Calculations on the aqueous equilibrium [Pb(NH2OH)(H2O)5]²⁺ + NH2OH ⇌ [Pb(NH2OH)2(H2O)3]²⁺ + 2 H2O (ligand, in any protonation state: hydroxylamine) with PBE0-D3(BJ)/SMD//B3LYP-D4 with no outer waters (remark: the same calculation in ωB97M-V/SMD missed its lab check; the method's mean absolute error on like measurements is 8.8 log units) yield a log10 of the binding constant at 25 °C of 4.3.

With ωB97M-V/SMD//B3LYP-D4 with no outer waters, we obtain for the aqueous equilibrium [Hf(H2O)8]⁴⁺ + F⁻ ⇌ [HfF(H2O)7]³⁺ + H2O (remark: this method missed its lab check; the method's mean absolute error on like measurements is 8.1 log units) a log10 of the binding constant at 25 °C of 27.6 and a standard Gibbs energy of reaction at 25 °C of -157.5 kJ/mol.

With r2SCAN-D4/SMD//B3LYP-D4 with no outer waters, we obtain for the aqueous equilibrium [Fe(H2O)6]³⁺ + C3H3N2⁻ ⇌ [Fe(C3H4N2)(OH)(H2O)4]²⁺ + H2O (ligand, in any protonation state: pyrazole) (remark: the same calculation in ωB97M-V/SMD missed its lab check; the method's mean absolute error on like measurements is 8.8 log units) a log10 of the binding constant at 25 °C of 31.5.

With r2SCAN-D4/SMD//B3LYP-D4 with 12 explicit outer waters, we obtain for the reaction of [TiCl3(H2O)3]⁺ with Cl⁻ in water to give dissolved [TiCl4(H2O)2] and H2O (remark: the same calculation in ωB97M-V/SMD missed its lab check; the method's mean absolute error on like measurements is 1.9 log units) a log10 of the binding constant at 25 °C of -1.8.

With ωB97M-V/SMD//B3LYP-D4 with no outer waters, we obtain for the aqueous equilibrium [CeF4(H2O)2]⁻ + F⁻ ⇌ [CeF5]²⁻ + 2 H2O (remark: this method missed its lab check; the method's mean absolute error on like measurements is 8.1 log units) a log10 of the binding constant at 25 °C of 9.9 and a standard Gibbs energy of reaction at 25 °C of -56.5 kJ/mol.

Calculations on the conversion of aqueous [Ni(H2O)6]²⁺ to [Ni(C3H4N2)(OH)(H2O)4]⁺ by uptake of C3H3N2⁻ and loss of H2O (ligand, in any protonation state: pyrazole) with r2SCAN-D4/SMD//B3LYP-D4 with 12 explicit outer waters (remark: the same calculation in ωB97M-V/SMD missed its lab check; the method's mean absolute error on like measurements is 1.9 log units) yield a log10 of the binding constant at 25 °C of 10.5.

Calculations on the conversion of aqueous [Ga(HO2)(H2O)5]²⁺ to [Ga(HO2)2(H2O)4]⁺ by uptake of HO2⁻ and loss of H2O (ligand, in any protonation state: peroxide) with r2SCAN-D4/SMD//B3LYP-D4 with no outer waters (remark: the same calculation in ωB97M-V/SMD missed its lab check; the method's mean absolute error on like measurements is 8.8 log units) yield a log10 of the binding constant at 25 °C of 18.0.

Calculations on the reaction of [Zn(H2O)6]²⁺ with C4H2O4²⁻ in water to give [Zn(C4H2O4)(H2O)5] and H2O (ligand, in any protonation state: maleate) with PBE0-D3(BJ)/SMD//B3LYP-D4 with no outer waters (remark: the same calculation in ωB97M-V/SMD missed its lab check; the method's mean absolute error on like measurements is 8.8 log units) yield a log10 of the binding constant at 25 °C of 10.9.